Zr3TiIn4Si6Te2 in P21/m by r2SCAN+rVV10 → magnetization M 0.00 μB/atom
Mg4InGa7Te16 in No. 1 by r²SCAN → mean atomic volume 33.0 Å^3/atom
AuAs2 in No. 60 by r²SCAN → shear modulus 25 GPa, Young's modulus of elasticity 64 GPa
CaGa2Sb2 in R-3m by r²SCAN → ρ 5.04 g/cm3, decomposition energy ΔE_d (compound minus competing phases) 15 meV/atom, cohesive energy 3.13 eV per atom, DOS at the Fermi level 0.04 per eV per atom
ScHf6Sn2N6 in P-3m1 by r²SCAN → magnetization M 0.00 μB/atom
Sr6Mg2Sb2Te5 in No. 164, neutral tellurium vacancy (V_Te), Te-rich growth conditions by r2SCAN+rVV10 → formation energy E_f 4.69 eV
Hf3GaN in No. 63 by HSE → computed energy band gap 0.00 eV
Tb2Ir3Si in No. 194 by r²SCAN (remark: 4f moments left out) → magnetization M 0.00 μB/atom